{"formula": "CrAsS", "sg": "Pca21", "xc": "r2SCAN with spin–orbit coupling", "orbital moments (spins along c, Cr) [μB]": -0.014, "orbital moments (spins along b, Cr) [μB]": -0.014}
{"formula": "AgFeF4", "sg": "Pmna", "xc": "r2SCAN with spin–orbit coupling", "orbital moments (spins along b, Fe) [μB]": 0.012, "orbital moments (spins along c, Fe) [μB]": 0.012}
{"formula": "CoCuAs", "sg": "P4/nmm", "xc": "r2SCAN with spin–orbit coupling", "orbital moments (spins along c, Co) [μB]": 0.006, "orbital moments (spins along a, Co) [μB]": 0.016}
{"formula": "FeRhIrPt", "sg": "Pmmm", "xc": "r2SCAN with spin–orbit coupling", "orbital moments (spins along a, Fe) [μB]": 0.051, "orbital moments (spins along c, Fe) [μB]": 0.088}
{"formula": "Ba2MnSe3", "sg": "Cmcm", "xc": "r2SCAN with spin–orbit coupling", "orbital moments (spins along [1 0.05 0], Mn) [μB]": 0.018, "orbital moments (spins along [−0.45 1 0], Mn) [μB]": 0.017}
{"formula": "Fe4Ir2GaSi", "sg": "P-4m2", "xc": "r2SCAN with spin–orbit coupling", "orbital moments (spins along c, Ir) [μB]": 0.021, "orbital moments (spins along c, Si) [μB]": -0.003, "orbital moments (spins along a, Ir) [μB]": 0.025, "orbital moments (spins along a, Si) [μB]": -0.003}
{"formula": "MnGe2", "sg": "I4/mcm", "xc": "r2SCAN with spin–orbit coupling", "orbital moments (spins along [1 −1 0], Mn) [μB]": 0.021, "orbital moments (spins along [1 −1 0], Ge) [μB]": -0.002, "orbital moments (spins along [110], Mn) [μB]": 0.017, "orbital moments (spins along [110], Ge) [μB]": -0.001}
{"formula": "Li3FeN2", "sg": "Ibam", "xc": "r2SCAN with spin–orbit coupling", "orbital moments (spins along [4 −3 0], Fe) [μB]": 0.018, "orbital moments (spins along [1 0.34 0], Fe) [μB]": 0.018}